Calculated properties

- Si–Si oxidation reaction between the HO₂⁻ anion and the SiF₃–SiH₃ molecular cluster model of silicon in water, 3 extra explicit H2O, [etchant] = 1 M, multistep oxidation pathway: ωB97M-V/C-PCM//B3LYP-D4 (remark: this method missed its lab check) Gibbs energy of the fifth transition state relative to the separated reactants (Si-O forms, Si-Si breaks, O-O breaks and H transfer, 25 °C) -19.1 kJ/mol, ΔG_PC relative to isolated reactants (T = 25 °C) -616.8 kJ/mol
- aqueous cleavage of the Si-N bond of SiF3-NHSiH3 (a cluster model of silicon nitride) by NH2OH (by its O), 3 additional explicit water molecules, 1 M etchant, associative mechanism: PBE0-D3(BJ)/SMD//B3LYP-D4 (remark: this method missed its lab check; in ωB97M-V/SMD it lies below a neighboring minimum, so is no barrier from that side) Gibbs energy change from the isolated reactants to the fifth transition state (H transfer) at 25 °C -15.9 kJ/mol
- hydrolytic Si–N scission mediated by aqueous H₃PO₄ in a Si(NHSiH₃)₂(OH)-NHSiH₃ cluster representing silicon nitride, 3 additional explicit water molecules, 1 M etchant, associative mechanism: ωB97M-V/SMD//B3LYP-D4 (remark: this method missed its lab check; the vibrations don't confirm a saddle) free energy of TS5 (Si-O bond breaking) at 25 °C with respect to the separated reactants 45.6 kJ/mol
- hydrolytic Si–N scission mediated by aqueous H₃PO₄ in a Si(NHSiH₃)F₂-NHSiH₃ cluster representing silicon nitride, 3 additional explicit water molecules, 1 M etchant, associative mechanism: r²SCAN-D4/SMD//B3LYP-D4 (remark: this method missed its lab check; in ωB97M-V/SMD it lies below a neighboring minimum, so is no barrier from that side) Gibbs energy change from the isolated reactants to the fifth transition state (H transfer) at 25 °C -35.3 kJ/mol
- reaction SiF₃-OSi(OH)₃ + HO₂⁻ (aq, Si-O cleavage, anion O-O bond kept, SiO₂ cluster model), 3 additional explicit water molecules, 1 M etchant, associative mechanism: ωB97M-V/C-PCM//B3LYP-D4 (remark: this method missed its lab check; the vibrations don't confirm a saddle) Gibbs energy change from the isolated reactants to the fifth transition state (H transfer) at 25 °C -22.8 kJ/mol
- aqueous-phase Si–N bond cleavage by H2O, aided by ethylenediamine, in the SiN_x model cluster Si(NH₂)₃-NHSiH₃, 3 additional explicit water molecules, 1 M etchant, associative mechanism: PBE0-D3(BJ)/SMD//B3LYP-D4 (remark: this method missed its lab check; in ωB97M-V/SMD it lies below a neighboring minimum, so is no barrier from that side) Gibbs energy change from the isolated reactants to the fifth transition state (H transfer) at 25 °C 34.9 kJ/mol
- cleavage of the Ge–O bond by HF in water for the Ge(OH)F₂-OGe(OH)₃ cluster model of GeO₂, 3 additional explicit water molecules, 1 M etchant, associative mechanism: LC-ωPBE-D3(BJ)/SMD//B3LYP-D4 (remark: this method missed its lab check) free energy of TS5 (Ge-O bond breaking) at 25 °C with respect to the separated reactants 18.6 kJ/mol, ΔG_PC relative to isolated reactants (T = 25 °C) -10.2 kJ/mol